Simulation summary

[r2SCAN+rVV10] InZr2S4 [P2/m]: net spin moment = 0.00 Bohr magnetons per atom
[r2SCAN] YMg2Cu9 (10-10) surface [P6_3/mmc, No. 194]: surface energy γ = 1.39 J/m²
[r2SCAN] CoPt8 [I4/mmm]: theoretical density = 20.00 g/cm3, E_hull (compound itself excluded from the hull) = -7 meV/atom, cohesive energy = 5.65 eV per atom, D(EF) = 1.05 per eV per atom
[r2SCAN] Pt2Bi3As [Pm], no spin: volume = 24.8 Å^3/atom
[r2SCAN] YMoN2 [P-1, No. 2]: modulus of rigidity (G) = 133 GPa, modulus of elasticity in tension = 327 GPa
[r2SCAN+rVV10] InAsSe [C2/m, No. 12], neutral point defect V_Se, Se-rich regime: formation energy E_f = 2.26 eV
[HSE06] Ag2GaAlO4 [Pc, No. 7], neutral point defect V_O, O-rich regime: formation energy E_f = 3.67 eV
[py-sc-fermi, on r2SCAN's energies with HSE06's band edges] BaZnO2 [P3_121, No. 152] (remark: or less): log₁₀ of the 300 K free-electron density in electrons per cubic centimeter = 8.1
[r2SCAN+rVV10] RhIr4 [I4/m]: volume = 14.0 Å^3/atom
[r2SCAN+rVV10] spinel CdAl2S4 [Fd-3m, No. 227]: heat of formation = -1.15 eV per atom
[r2SCAN] cubic Laves phase GdRh2 (2 1 0) surface: surface energy γ = 1.93 J/m²
[r2SCAN] PbCu3Ni4V16O48 [C2, No. 5]: heat of formation = -2.19 eV per atom
[r2SCAN] MnNi6As [Fm-3m]: weighted surface energy of the Wulff shape = 1.859 J/m², area fraction of the dominant facet family in the Wulff shape = 54 %, ECS flatness = 1, crystal elongation from the Wulff construction = 1, ECS sphericity = 0.94, formation energy of a 5-nanometer particle = 0.022 eV per atom
[r2SCAN] Nd3Ag4Sn4 (0 1 1) surface [Immm, No. 71], slab: large: chlorine adsorption energy calculated with the r²SCAN functional = -1.91 eV
[r2SCAN] SrYF5 [C2/c, No. 15]: bulk modulus K = 83 GPa
[optB86b-vdW] SbTeSe4 [P2/m, No. 10]: heat of formation = -0.08 eV per atom
[r2SCAN] Zr2I3Br [Pmn21]: heat of formation = -1.15 eV per atom
[r2SCAN] Ge32TeSe31 [Pm-3m, No. 221]: theoretical density = 5.69 g/cm3, E_hull (compound itself excluded from the hull) = 101 meV/atom, cohesive energy = 3.33 eV per atom
[r2SCAN+rVV10] BaPtIn6 [P4/mmm, No. 123]: modulus of rigidity (G) = 28 GPa, modulus of elasticity in tension = 73 GPa
[r2SCAN] Sc3PtGe3 (1 0 -1) surface [C2/m, No. 12]: WF = 3.55 eV
[r2SCAN+rVV10] Pb15CuS48 (0 1 0) surface [Cm, No. 8] (remark: perhaps lowered by a distortion): surface energy γ = 0.61 J/m²
[r2SCAN+D4] Zr3Te2 [I4/mmm]: exfoliation energy (E_exf) = 19.7 meV/Å^2, exfoliation energy per unit area without the van der Waals term = 8 meV/Å^2
[r2SCAN] Ta11IrSi24 [C2, No. 5]: net spin moment = 0.00 Bohr magnetons per atom
[r2SCAN] PdBe16Sn15As32 [P-4]: volume = 22.0 Å^3/atom